DFT results

AlScPAs [No. 8] / PET-OMat-S (machine-learned potential) / bulk modulus 63 GPa